Crystal & Space group & Theory & Remark & Result \\
\hline
trigonal Mo$_2$TiSe$_4$S$_2$ & P3m1 & HSE06 + spin-orbit coupling & - & undoped Seebeck coefficient with scattering by density of states (300 K) 125 μV/K; undoped Seebeck coefficient with scattering by density of states (600 K) 106 μV/K; undoped Seebeck coefficient with scattering by density of states (900 K) 90 μV/K \\
Ag2CdSnSe3S & Cm & HSE06 + spin-orbit coupling & - & undoped Seebeck coefficient with scattering by density of states (600 K) -676 μV/K; undoped Seebeck coefficient with scattering by density of states (900 K) -445 μV/K \\
cubic Ru$_3$ZrC & Pm$\bar{3}$m & r2SCAN + spin-orbit coupling & The undoped crystal's own electrons and holes change the coefficient by 10 μV/K or more up to 10²¹ per cm³ at 300 K, up to 10²¹ at 600 K and up to 10²¹ at 900 K, and the second set's often at heavier doping and lower temperature too. Those values hang on the overlap, and on giving electrons and holes the same relaxation time. r2SCAN can close a real gap. HSE06 gives these bands no gap & undoped Seebeck coefficient with scattering by density of states (300 K) 2 μV/K; undoped Seebeck coefficient with scattering by density of states (600 K) 4 μV/K; undoped Seebeck coefficient with scattering by density of states (900 K) 6 μV/K \\
monoclinic Ca$_2$N$_2$F & C2/c & HSE06 + spin-orbit coupling & - & undoped Seebeck coefficient with scattering by density of states (300 K) 6 μV/K; undoped Seebeck coefficient with scattering by density of states (600 K) 12 μV/K; undoped Seebeck coefficient with scattering by density of states (900 K) 17 μV/K \\